First-principles data

ZnPdScF7 (P1, no. 1) by r2SCAN -> heat of formation -2.88 eV atom⁻¹
Mg2MoSe3 (P-1, no. 2) by r²SCAN+rVV10 -> heat of formation -1.14 eV atom⁻¹
CdTeO2F2 (I41md) by r²SCANh -> heat of formation -1.66 eV atom⁻¹
GaSn3S7 (P-1), no spin by r²SCAN+rVV10 -> heat of formation -0.52 eV atom⁻¹
Mg2Ti2Se5 (P1, no. 1) by r²SCAN+rVV10 -> heat of formation -1.37 eV atom⁻¹
FeSb3O6 (P-1) by r²SCAN+U+rVV10 -> heat of formation -1.47 eV atom⁻¹
YMg3N3 (R3m, no. 160) by r2SCAN -> heat of formation -1.14 eV atom⁻¹
Sr2MnOS3 (P-1, no. 2) by r2SCAN -> heat of formation -2.00 eV atom⁻¹
Pd7RhSe4S4 (P-4, no. 81) by r2SCAN -> heat of formation -0.39 eV atom⁻¹
TaC (P6_3/mmc, no. 194), without spin polarization by r2SCAN -> heat of formation -0.67 eV atom⁻¹; vs measured: TaC (Fm-3m): formation enthalpy = -143.6 kJ/mol, or -0.7442 eV/atom (298 K)
YGaO2 (P-3m1, no. 164) by r2SCAN -> heat of formation -2.57 eV atom⁻¹
Ta3CoB4 (C2/m) by r2SCAN -> heat of formation -0.72 eV atom⁻¹
BiAuSc2O6 (C2/m, no. 12) by r²SCAN+rVV10 -> heat of formation -2.36 eV atom⁻¹
FeAl2Ge (Pmma, no. 51) by r2SCAN -> heat of formation -0.15 eV atom⁻¹
Cs2Ba4Fe4Sn3O17 (R32, no. 155) by HSE06 -> heat of formation -2.05 eV atom⁻¹
Zn3GaN3 (P2_1/c, no. 14) by r2SCAN -> heat of formation -0.17 eV atom⁻¹